Calculated properties

Q: What does harmonic transition-state theory on r2SCAN+rVV10//rev-vdW-DF2 give for the reaction AlH3(N(CH3)3)* → AlH2(N(CH3)3)* + H* on Al-terminated γ-TiAl(110) precovered with 3.7 N(CH3)2 per nm² (lateral cell area: 1.37 nm²) (remark: the same calculation in rev-vdW-DF2 missed its lab check on clean surfaces' barriers; the layer rearranges into a higher form than its reference, and a lower one may exist; an adsorbed state may be short-lived; the slab's lower magnetic state isn't used; may be too fast, as any rise to the separated fragments isn't counted)?
A: The log₁₀ of the forward rate constant kf (s⁻¹) at 200 °C is 12.7, the log₁₀ of the forward rate constant kf (s⁻¹) at 300 °C is 12.8 and the log₁₀ of the forward rate constant kf (s⁻¹) at 400 °C is 12.9.

Task: estimate the r2SCAN+rVV10 result for perovskite-type SrHfO3 co-doped on the Hf sublattice with 1 Mg and 1 W per 8 formula units (stress-free P-1 cell, most stable atomic arrangement found) (remark: not checked against measurements).
Answer: calculated band gap 2.55 eV

Task: estimate the rev-vdW-DF2 result for the reaction Rh(EtCp)(cod)* → Rh(cyclo[CCH2CH2CHCHCH2CH2CH])(EtCp)* + H* on Rh(100) (cod: 1,5-cyclooctadiene) (remark: this method puts whole depositions too far uphill; an adsorbed state has a lower form, perhaps behind a barrier; an adsorbate's ring lies on the surface, and has nearly left its metal).
Answer: reaction energy E_rxn, non-interacting separate adsorbates -2.15 eV

Q: What does DD-RSH-CAM give for Pt on Cd's site in wurtzite CdSe (space group P63mc) (remark: spin-orbit coupling matters here, and is left out; less sure for a partly filled d or f shell)?
A: The (0/+1) donor level above the valence band is 0.72 eV, the (0/+1) donor level below the conduction band is 1.39 eV, the (−1/0) acceptor level above the valence band is 1.73 eV and the (−1/0) acceptor level below the conduction band is 0.37 eV.

Task: estimate the PBEsol ΔSCF on r2SCAN+rVV10 geometries result for a surface Ti atom (bonded to H and 5 N, and to Si of the adsorbate; 0.1 Å below the adsorbate-free surface's top heavy atom) beside intact adsorbed SiH3 on bare TiN (100) substrate (surface coverage 0.86 nm⁻²) (remark: its lab check passed, but had no case like this).
Answer: ΔBE(Ti 2p3/2) vs. the substrate peak 0.10 eV

Task: estimate the ωB97M-V//r2SCAN+rVV10 result for the reaction O-H* + O-NbF4* → (O)2NbF3* + HF (later ligand exchange; following O-H* + NbF5 → O-NbF4* + HF; the grafted Nb is bonded to one O and one OH of the surface) on OH-terminated amorphous SiO2 (4.1 OH/nm²) (lateral cell area of 1.45 nm²) (remark: not checked against measurements; one patch of a glass that a learned potential made).
Answer: reaction energy including product desorption 1.39 eV, reaction energy to separated products at the most favorable site found 1.08 eV, E_rxn, adsorbed final state, no desorption 1.11 eV and E_des (product) 0.28 eV

Task: estimate the DFT-r2SCAN result for an extra N atom in amorphous Ta4N (in one cell, at the highest saddle of the easiest endless path, with nearby atoms Ta 2.02, Ta 2.12, Ta 2.15, Ta 2.33, Ta 2.33 Å away) (remark: a learned potential made the glass).
Answer: atoms-in-molecules (AIM) net charge on the N atom -1.64 e, approximate partial volume of N 4.8 Å³ and largest single-atom displacement in the host matrix (species: Ta) 0.39 Å

Q: What does DFT-HSE06 give for the Zr–N complex (Zr_Al–N_i) in aluminum nitride (charge +1, spin 1/2, about C1 symmetry, nucleus: Al with 4 N at 1.79 to 1.86 Å, 1.79 Å from the atom with the most spin) (remark: the isotropic part lacks core polarization)?
A: The ²⁷Al principal hyperfine constant Aii (smallest in magnitude) is -11.4 MHz, the ²⁷Al principal hyperfine constant Aii (middle in magnitude) is -15.3 MHz and the principal ²⁷Al hyperfine coupling of largest magnitude is -15.8 MHz.

Task: estimate the DFT-r2SCAN result for a Ga atom (bonded to 4 O; 3.01 Å from the defect) at interstitial H (charge -1; as H on metal; nearest metals Ga at 1.5 Å, Ga at 2.5 Å, Ga at 3.0 Å, Ga at 3.1 Å and Ga at 3.3 Å) in amorphous InGaO_x (In/Ga = 1/2) (remark: such values missed their lab check; a learned potential made the glass; usually not the lowest form at this charge; the sign means little, as η is near 1).
Answer: gallium-71 quadrupolar coupling C_Q 20.4 MHz and asymmetry parameter η of the electric field gradient tensor 0.91

Task: estimate the DFT-HSE06 result for oxygen interstitial near the heterointerface of an amorphous Al2O3 film on amorphous In3GaZn2O8 (d = 5.6 Å from interface 1 into a-Al2O3, first shell: 1 Al / 1 O (charge 0), 3 Al (charge -2)) (remark: one site in one model).
Answer: integrated spin density in charge state 0 0.00 μB, minimum bond length at the O atom (O–O bond), charge state 0 1.452 Å and IAO partial charge on O (charge state 0) -0.46 e

Q: What does HSE06+D3(BJ) give for an O dangling bond (backed by two Hf) with F in place of the O near the interface of amorphous HfO2 on monolayer MoS2 (a-HfO2 side of interface 1, d = 1.2 Å) (remark: one site in one model; not checked against measurements)?
A: The passivation reaction energy (negative if exothermic) exchanging atoms with F2 molecules and O2 molecules (Fermi level at mid-gap of monolayer MoS2) is -2.94 eV.

Q: What does DFT-PBEsol give for substitutional Hf (Ag site) at the 1/2⟨110⟩ dislocation of edge character in cubic silver (space group No. 225) (b = 1/2⟨110⟩, line direction ⟨112⟩, slip plane (111), defect spacing of 9.9 Å along the line)?
A: The shortest bond length of Hf at the dislocation core is 2.81 Å, the Löwdin charge on Hf at the dislocation core is -0.25 e, the distance r from the core center, most stable site is 6.3 Å and the Voronoi excess volume of its most favourable core site before segregation is 5.7 %.

Task: estimate the DFT-r2SCAN result for a Zn atom (bonded to 4 O at 1.86 to 2.15 Å) in amorphous Ga-Zn oxide (Ga:Zn = 1:2) (defect-free, quenched sample 5) (remark: such values missed their lab check; a learned potential made the glass).
Answer: ⁶⁷Zn NQCC (C_Q) -35.9 MHz and asymmetry parameter η of the electric field gradient tensor 0.64

Q: What does ωB97X-D3(BJ) give for the transition state of the gas-phase ligand exchange SiH(N(CH3)2)3 + SiH2Cl2 → SiCl(N(CH3)2)3 + SiH3Cl (singlet pathway)?
A: The length of the developing silicon–hydrogen bond is 1.52 Å and the MBO of the forming Si–H bond is 0.64.

Task: estimate the PBEsol ΔSCF on r2SCAN+rVV10 geometries result for a Cl atom (bonded to 2 Hf of the surface) of reacted SOCl2 (split into ClOS (on Hf and O) and Cl (on Hf)) on bare monoclinic HfO2(-111) (coverage 0.76 per nm²) (remark: its lab check passed, but had no case like this; other products may be lower).
Answer: binding energy Eb of the chlorine 2p3/2 level with respect to the vacuum level of the surface without adsorbates (calibrated to one measured line) 203.66 eV

Task: estimate the r2SCAN+rVV10 result for a surface O atom (bonded to 3 La, and to Al of the adsorbate; 0.7 Å below the adsorbate-free surface's top heavy atom) beside the adsorbed product of the step O-H* + AlMe2Cl → O-AlMeCl* + CH4 on (0001) face of hexagonal-phase La2O3 after hydroxylation, with OH at an areal density of 10.0 nm⁻² (surface coverage 0.83 nm⁻²) (remark: one of several forms of this termination; the surface is metastable, as it has a lower form; the product may have lower forms).
Answer: shortest O–La bond length 2.45 Å, longest O-La bond distance 2.67 Å and interatomic distance of the O-Al bond (substrate to adsorbate) 1.75 Å

Q: What does LAK on r2SCAN geometries give for an In atom (bonded to 6 O; 3.84 Å from the defect) at interstitial H (charge -1; as a hydroxyl; nearest metals In at 2.6 Å, In at 2.8 Å, In at 2.8 Å, In at 2.8 Å and Ga at 2.8 Å) in amorphous InGaO_x (In/Ga = 2/1) (remark: such values missed their lab check, which had only other elements; a learned potential made the glass; metals trap two of the electrons, and in HSE06 such forms are almost never as stable as charge +1; includes a lasting rearrangement of the glass)?
A: The quadrupole coupling constant C_Q of ¹¹⁵In is -282 MHz.

Task: estimate the optB88-vdW//rev-vdW-DF2 result for the elementary step MoOCl4* + Al* ⟶ MoOCl3* + AlCl* on Al-precovered Mo(321) at 5.4 Al per nm² (lateral cell area: 1.11 nm²) (remark: the same calculation in rev-vdW-DF2 missed its lab check on clean surfaces' barriers; an adsorbed state may be short-lived; it may split as it lands; only an estimate, as no saddle converged).
Answer: activation energy relative to the separately adsorbed reactants 0.44 eV

Q: What does HISS give for an O vacancy with added NH near the interface of Al2O3 on Si(001) (0.2 Å into the amorphous Al2O3 from interface 1, the upper (001) face of Si against Al2O3) (remark: one site in one model; not checked against measurements)?
A: The E_bind (>0 = bound) relative to free NH•, charge 0 before and after is 5.46 eV, the E_bind (> 0 for bound) with respect to free NH•, EF at VBM(Si) is 5.46 eV, the binding energy (positive if bound) relative to a free NH radical, Fermi level at mid-gap of Si is 5.46 eV and the energy to remove the bound NH as a free radical, with EF at the CBM of Si is 5.46 eV.

Task: estimate the DFT-r2SCAN result for a Ga atom (bonded to 4 O; 3.19 Å from the defect) at interstitial H (charge -1; as H on metal; nearest metals Zn at 1.6 Å, Ga at 1.7 Å, Ga at 3.2 Å, Ga at 3.5 Å and Zn at 3.6 Å) in non-crystalline In–Ga–Zn oxide with [In]:[Ga]:[Zn] = 2:3:1 (remark: such values missed their lab check; a learned potential made the glass; usually not the lowest form at this charge; the sign means little, as η is near 1).
Answer: gallium-71 quadrupolar coupling C_Q -25.9 MHz and asymmetry parameter η of the electric field gradient tensor 0.98

Q: What does DFT-HSE06 give for V_O near the interface of SiO2 on Si0.75Ge0.25(001), Si0.75Ge0.25 lattice-matched in plane to Si (5.7 Å into the amorphous SiO2 from interface 1, total charge 0, reaction: Si-Si + HCl → Si-Cl + H-Si) (remark: one path at one site in one model; an end point may not be fully relaxed; may include a change elsewhere in the stack; the reactants have a lower arrangement; not checked against measurements)?
A: The reaction energy is -1.41 eV.

Q: What does RPBE on rescaled rev-vdW-DF2 geometries give for the N adatom on the mixed Ni/Si-terminated NiSi(010) surface (lattice parameters ordered b < a < c, 1.7 atoms nm⁻² N, most stable position) (remark: the same calculation in rev-vdW-DF2 missed its lab check on pure metals)?
A: The nitrogen adsorption energy ΔE_ads referenced to NH3(g) − 3/2 H2(g) (negative values are exothermic) is 0.21 eV.

Task: estimate the rev-vdW-DF2 result for an ordered monolayer of the sulfonic acid C12H26O3S (R-SO3H → RSO3* + H*, R = dodecyl, H* on a surface anion) on clean β-Ga2O3(010) (2-molecule cell, 2.91 molecules/nm²).
Answer: n(gauche) for the tail bonds 0 per cell, average number of bonds to the surface 1.5 per molecule and average O–Ga bond length (molecule–surface) 1.92 Å

Task: estimate the rev-vdW-DF2//r2SCAN+rVV10 result for the reaction Sr* + 2 F* + SiBr4(g) → Sr vacancy + SrFBr(g) + SiFBr3(g) at a top Sr atom (originally bonded to 7 F) on SrF2(111) (A = 1.29 nm² per surface cell) (remark: r2SCAN+rVV10 missed its lab check on which materials etch).
Answer: ΔE_overall per atom removed 5.40 eV